{"formula": "monoclinic Co3PtTe8", "sg": "C2/m, no. 12", "xc": "r²SCAN+rVV10", "tellurium 5p occupation number per atom": 4.1, "occupied Te 5p band center relative to the Fermi level [eV]": -3.40}
{"formula": "monoclinic RbPbPO4", "sg": "P2_1/m, no. 11", "xc": "DFT-HSE06", "computed direct band gap [eV]": 4.87, "computed band gap with SOC [eV]": 4.60, "computed lowest direct energy gap with spin–orbit effects [eV]": 4.61}